TiB2 (titanium diboride) in #191, AlB2-type crystal, [1-100] shear loading on (0001), cell otherwise free to relax / r2SCAN / shear modulus (at small strain) 266 GPa
In (indium metal) in #139, body-centered tetragonal, relaxed shear in the (011)[11-1] system / r2SCAN (remark: in r2SCAN the structure is unstable, or nearly so, even before it's strained) / shear modulus (at small strain) 4.7 GPa
BN in P63/mmc, layered hexagonal structure, in shear on (0001) along [2-1-10], other stresses relaxed / r²SCAN+rVV10 / shear modulus (at small strain) 6.2 GPa
WC (tungsten monocarbide) in #187, WC-type crystal, [0001] shear loading on (11-20), cell otherwise free to relax / r2SCAN / shear modulus (at small strain) 318 GPa
Ti2AlC in #194, MAX phase, [-12-10] shear in the (10-10) plane with the other five stress components relaxed / r2SCAN / shear modulus (at small strain) 130 GPa
CaO (burnt lime) in #225, shear plane (110), shear direction [1-10], remaining stresses zero / r2SCAN / shear modulus (at small strain) 86 GPa